Formula & Space group & Method & Hole effective mass (harmonic mean over directions) [mₑ] & Voigt–Reuss–Hill shear modulus [GPa] & Hill Young's modulus EH [GPa] & Highest zone-center phonon frequency of the computed cell [1/cm] & Enthalpy of mixing ΔH_mix from the Cm end members MgCdTe₂ and ZnCdTe₂ [meV/atom] & Poisson's ratio νH in the Hill approximation \\
\hline
MgZnCd2Te4 & Cm & PBEsol & 0.226 & 15.09 & 40.39 & 258.1 & 5.405 & 0.338 \\